Calculated properties

The initial uptake of SiCl4 with no inhibitor on Si(100)-(2×1), with one H on each dimer atom versus amorphous SiO2 with 4.1 OH per nm² (precursor at 10 Pa) was studied in transition-state theory on r2SCAN+rVV10 (no better than guessing on published processes) (remark: this method missed its lab check on sticking probabilities; first steps on ideal surfaces, not a film's selectivity; one patch of a glass that a learned potential made; the limits are for a further step that takes 1 s or no time; the reference surface relaxed to a lower form; the slab has a lower form; this approach missed its lab check on selectivity; uptake on H-terminated Si may be too high), where its lower limit of log10 of the uptake rate on H-terminated Si over that on SiO2 (400 °C) equals -8.1, its lower limit of log10 of the uptake rate on H-terminated Si over that on SiO2 (500 °C) equals -6.9, its lower limit of log10 of the uptake rate on H-terminated Si over that on SiO2 (600 °C) equals -6.0, its upper limit of log10 of the uptake rate on H-terminated Si over that on SiO2 (400 °C) equals -5.7, its upper limit of log10 of the uptake rate on H-terminated Si over that on SiO2 (500 °C) equals -4.9 and its upper limit of log10 of the uptake rate on H-terminated Si over that on SiO2 (600 °C) equals -4.2.